First-principles data

Calculations on Mg3Pt2Ag in P4/mmm with r2SCAN meta-GGA yield a number of electrons in occupied 5d states per Pt atom of 9.4, an occupied Pt 5d band center relative to the Fermi level of -3.49 eV, a number of electrons in occupied 4d states per Ag atom of 9.9 and an occupied Ag 4d band center relative to the Fermi level of -5.37 eV.
Calculations on trigonal Zr$_{2}$CuZn$_{6}$ in P$\bar{3}$m1 with r2SCAN meta-GGA yield an imaginary part of the interband dielectric function at 3 eV of 13 and an imaginary part of the interband dielectric function at 5 eV of 9.6.
With r2SCAN meta-GGA, we obtain for orthorhombic Co$_{5}$Ni$_{3}$ in Cmmm a saturation magnetization of 1.55 T and a Fermi-level spin polarization of -69 %.
With r2SCAN meta-GGA, we obtain for antimony-121 Mössbauer spectra of tetragonal Nb$_{4}$GaSb$_{2}$ in I4/mcm a Sb Mössbauer shift δ (w.r.t. InSb) of 1.64 mm/s, an electric quadrupole interaction parameter eQV_zz for antimony of -2.51 mm/s, a principal EFG component V$_{zz}$ at the Sb site of 5.72 ×10²¹ V/m² and a η$_{Q}$(Sb) of 0.58.
Calculations on cubic Ni$_{2}$NbIn in Fm$\bar{3}$m with r2SCAN meta-GGA yield a DOS at the Fermi level of 0.54 per eV per atom.
Calculations on UBr4Cl in P-1 with HSE06 hybrid DFT yield a calculated smallest direct gap of 2.67 eV.
With r2SCAN meta-GGA, we obtain for tetragonal Cr$_{2}$NiRu in I4/mmm a net magnetic moment μ of 0.00 μB per atom.
With r2SCAN meta-GGA, we obtain for orthorhombic SrMgNi$_{2}$In$_{4}$ in Amm2 a nearest-neighbour bond length d(Ni–In) of 2.64 Å, a nearest-neighbour bond length d(Mg–Ni) of 2.75 Å and a nearest-neighbour bond length d(Sr–Ni) of 2.86 Å.
With r2SCAN meta-GGA, we obtain for HfCuSiAs in P4/nmm an elastic stiffness constant C$_{11}$ of 264 GPa, an elastic stiffness constant C$_{12}$ of 85.2 GPa, an elastic stiffness constant C$_{13}$ of 89.4 GPa, an elastic stiffness constant C$_{33}$ of 187 GPa, an elastic stiffness constant C$_{44}$ of 78.7 GPa and an elastic stiffness constant C$_{66}$ of 106 GPa.
Calculations on NbCo6Al5 in Cmmm with r2SCAN meta-GGA yield a principal EFG component V$_{zz}$ at the Nb site of 0.84 ×10²¹ V/m², a η$_{Q}$(Nb) of 0.57, an absolute value of eQV_zz/h at the niobium nucleus of 6.47 MHz and a highest pure quadrupole resonance frequency of niobium of 1.05 MHz.
Calculations on rhombohedral TlPr(SO$_{4}$)$_{2}$ in R$\bar{3}$ with r2SCAN meta-GGA yield a valence-band separation E$_{v1}$ − E$_{v2}$ of 0.04 eV.
With r2SCAN meta-GGA, we obtain for triclinic Pd$_{5}$Cu$_{2}$Ag$_{2}$ in P$\bar{1}$ a nearest-neighbour bond length d(Pd–Cu) of 2.68 Å, a nearest-neighbour spacing d(Pd–Pd) of 2.70 Å and a nearest-neighbour bond length d(Cu–Ag) of 2.71 Å.